Simulation summary

r²SCAN run on orthorhombic InNbWO6 (space group Imma, No. 74) (remark: without LO-TO splitting) finished: highest Γ-point phonon frequency = 958 cm^-1
r2SCAN+rVV10 run on tetragonal TlScTe2 (space group I4/mcm, No. 140) finished: crystallographic density D_x = 6.27 g/cm3, cohesive energy = 3.80 eV atom⁻¹